Calculations on ordered In₀.₈Al₀.₂As (I4̄m2) with DFT-HSE06 yield a calculated smallest direct gap of 0.749 eV.
Calculations on Al₄In₃P₃As₄ (R3m) with PET-OMAD-S (machine-learned potential) (remark: without LO-TO splitting) yield a highest zone-center phonon frequency of 430 cm⁻¹.
With DFT-HSE06, we obtain for Al₄InPAs₄ (Imm2) a formation energy of -0.58 eV per atom.
Calculations on TiSTe (P3̄m1) with HSEsol yield a density of states within about 0.2 eV of the Fermi level of 0.363 states/eV per atom.
With DFT-PBEsol, we obtain for HfTa₂B₆ (P6/mmm) a density of states within about 0.2 eV of the Fermi level of 0.249 states/eV per atom, a shear modulus (Hill average) of 228.6 GPa, a Young's modulus (Hill average) of 546.7 GPa, an elastic constant C11 of 621.5 GPa, an elastic constant C12 of 123.9 GPa and an elastic constant C13 of 186.2 GPa.
With DFT-PBEsol, we obtain for Zn2Ge2P3Bi (C2) a bulk modulus of 69 GPa.
Calculations on CuSrO₂ (P4/mmm) (using the CaCuO₂ cell parameters) with OFR2 yield a density of states within about 0.2 eV of the Fermi level of 0.171 states/eV per atom, a mean Fermi velocity of 6.886 10⁵ m/s and a largest spin moment on one atom of 0.000 μB.
With PBEsol+SOC, we obtain for CaRuO4 (I41/a) (+0.5% biaxial strain in the (001) plane) a largest spin moment on one atom of 0.968 μB and a largest orbital moment on one atom, in size of 0.052 μB.